We ran DFT (r2SCAN) on skutterudite iron triantimonide and found that its near-Fermi-level density of states (DOS, window half-width ≈ 0.4 eV) is 0.469 states/eV per atom, its spin polarisation of the electronic states near the Fermi level is -81.79 % and its largest on-site spin moment is 1.185 Bohr magnetons.
We ran B3LYP on MgZn4O5 in I4/mmm and found that its theoretical E_g is 3.48 eV. When Zn0.8Mg0.2O (alloy, wurtzite, P63mc) is measured, the optical gap is 3.75 eV (film, 300 K, nominal composition, Mg fraction 0.1725 by EDX, Tauc plot of absorption).
When Ni8MgMn3Sn4 in Pm-3m is calculated with DFT (PBE), the mean atomic volume is 14.1 A^3/atom.
When HfZrSi2C4 in Cm is calculated with PET-MAD-S 1.6 (machine-learned potential), the polycrystalline shear modulus in the Voigt-Reuss-Hill approximation is 60.15 GPa, the Hill-averaged Young's modulus is 162.0 GPa, the Γ-point frequency of the computational cell's topmost phonon branch is 896.2 1/cm, the alloy formation enthalpy from the Cm parent compounds HfSiC2 and ZrSiC2 is -0.715 meV/atom, the Poisson's ratio ν_H in the Hill approximation is 0.346 and the polycrystalline longitudinal elastic wave velocity v_l is 6.462 km s⁻¹.
We ran DFT (PBEsol) on Te substituting for I in Ca3PI3 in I4132 (1 in 12) (remark: doubtful: the moment doesn't fit the electron count, so bands are partly filled on this k-mesh) and found that its net magnetic moment of the simulation cell (spin only) is 0.881 Bohr magnetons and its largest on-site spin moment is 0.158 Bohr magnetons.
We ran PBE+D3(BJ) on a sheet of As2Se3 in C2/m (1 layer) and found that its theoretical E_g is 0.77 eV. As measured, bulk As2Se3 (amorphous) has an optical gap of 1.76 eV (298 K, Tauc gap).
When In3AlAs2PSb in Amm2 is calculated with DFT (LDA), the alloy formation enthalpy from the Amm2 parent compounds In3AlP3Sb and In3AlAs3Sb is 2.354 meV/atom.
When CrB-type nickel monoboride is calculated with DFT (PBEsol), the unit cell dimension a is 2.891 Å, the cell parameter along the b axis is 7.312 Å and the c lattice constant is 2.969 Å. Experimentally, it has a = 2.93 Å (oC8, on the paper's own axes).